Calculated properties

Fe2ZnAl in P4/mmm, neutral Zn-on-Fe antisite, 32-atom cell; r²SCAN; density of states N(E) averaged over approximately EF ± 0.4 eV: 0.512 states/eV per atom; degree of spin polarisation around EF: -34.21 %; max. atomic spin moment ms: 2.693 μB
HfPdCu in P4/nmm, neutral Pd-on-Hf antisite, 24-atom cell; HSE; density of states N(E) averaged over approximately EF ± 0.4 eV: 0.367 states/eV per atom